DFT results

Crystal; Space group; Method; Result
In₈Hg; I4/mmm; DFT (r2SCAN); "Im ε_inter at ħω = 3 eV 4.8; Im ε_inter at ħω = 5 eV 1.1"
Al₃Zn₈Ca₃; Immm; DFT (r2SCAN); "Im ε_inter at ħω = 3 eV 11; Im ε_inter at ħω = 5 eV 4.8"
B2 AlIr; -; DFT (r2SCAN); "Im ε_inter at ħω = 0.5 eV 17; Im ε_inter at ħω = 0.75 eV 29; Im ε_inter at ħω = 1 eV 29; Im ε_inter at ħω = 1.25 eV 24; Im ε_inter at ħω = 1.5 eV 20; Im ε_inter at ħω = 2 eV 14"
Rh4InSb3; Pm; DFT (r2SCAN); "Im ε_inter at ħω = 3 eV 14; Im ε_inter at ħω = 5 eV 12"
Cu₄Sc₃Si₂; P-62m; DFT (r2SCAN); "Im ε_inter at ħω = 3 eV 12; Im ε_inter at ħω = 5 eV 9.9"
V6FeGa; Pm-3; DFT (r2SCAN); "Im ε_inter at ħω = 0.5 eV 107; Im ε_inter at ħω = 0.75 eV 90; Im ε_inter at ħω = 1 eV 75; Im ε_inter at ħω = 1.25 eV 55; Im ε_inter at ħω = 1.5 eV 45; Im ε_inter at ħω = 2 eV 29"
Co₁₂Mg₂P₇; P-6; DFT (r2SCAN); "Im ε_inter at ħω = 3 eV 14; Im ε_inter at ħω = 5 eV 7.4"
Ta₃HfB₄; Pmm2; DFT (r2SCAN); "Im ε_inter at ħω = 0.5 eV 30; Im ε_inter at ħω = 0.75 eV 25; Im ε_inter at ħω = 1 eV 28; Im ε_inter at ħω = 1.25 eV 29; Im ε_inter at ħω = 1.5 eV 27; Im ε_inter at ħω = 2 eV 20"
PtSc₂S; Cmcm; DFT (r2SCAN); "Im ε_inter at ħω = 3 eV 9.6; Im ε_inter at ħω = 5 eV 7.7"
Nb₂AgSe₄; P3m1; r2SCAN+rVV10; "Im ε_inter at ħω = 3 eV 9.9; Im ε_inter at ħω = 5 eV 13"
AlAu₄Y₂Si₃; P-4m2; DFT (r2SCAN); "Im ε_inter at ħω = 3 eV 16; Im ε_inter at ħω = 5 eV 8.0"
AlZnTi₄C₂; P-6m2; DFT (r2SCAN); "Im ε_inter at ħω = 3 eV 14; Im ε_inter at ħω = 5 eV 10"
SnPt₃Y; I4mm; DFT (r2SCAN); "Im ε_inter at ħω = 0.5 eV 55; Im ε_inter at ħω = 0.75 eV 32; Im ε_inter at ħω = 1 eV 22; Im ε_inter at ħω = 1.25 eV 26; Im ε_inter at ħω = 1.5 eV 28; Im ε_inter at ħω = 2 eV 22"
Zn₃Pd₂Ca; Cmcm; DFT (r2SCAN); "Im ε_inter at ħω = 3 eV 7.3; Im ε_inter at ħω = 5 eV 5.2"
Hf2NiPd3Al2; P3m1; DFT (r2SCAN); "Im ε_inter at ħω = 0.5 eV 34; Im ε_inter at ħω = 0.75 eV 27; Im ε_inter at ħω = 1 eV 26; Im ε_inter at ħω = 1.25 eV 17; Im ε_inter at ħω = 1.5 eV 13; Im ε_inter at ħω = 2 eV 8.6"
RhZr₄; I4/m; DFT (r2SCAN); "Im ε_inter at ħω = 3 eV 14; Im ε_inter at ħω = 5 eV 10"